Within r²SCAN+rVV10, La<sub>2</sub>Yb<sub>2</sub>Te<sub>5</sub> (space group No. 26) is found to have a formation energy of -1.85 eV per atom. SrSn<sub>4</sub> (space group No. 166) (no spin) was studied in r²SCAN+rVV10, where its formation energy equals -0.35 eV per atom. Within r²SCAN+rVV10, La<sub>4</sub>O<sub>5</sub> (space group No. 164) is found to have a formation energy of -3.42 eV per atom. Within r2SCAN meta-GGA, Co<sub>4</sub>Ge (space group No. 87) is found to have a formation energy of 0.04 eV per atom. Within r2SCAN meta-GGA, In2C (space group Pma2) is found to have a formation energy of 0.01 eV per atom. Cu<sub>3</sub>VO<sub>3</sub> (space group No. 147) was studied in r²SCAN+U, where its formation energy equals -1.25 eV per atom. Within r2SCAN meta-GGA, VMo2 (space group C2/m) is found to have a formation energy of -0.12 eV per atom. Os<sub>2</sub>VGe (space group No. 225) was studied in r2SCAN meta-GGA, where its formation energy equals -0.13 eV per atom.